First-principles data

Task: estimate the DFT (PBEsol) result for the (110) surface plane of Ru2AlSi [P4/mmm] (4.1 Å thick).
Answer: surface energy 2.54 J/m2

Task: estimate the SevenNet-0 (machine-learned potential) result for the (110) surface plane of Y2CuGa [Fm-3m] (7.4 Å thick).
Answer: surface energy 0.83 J/m2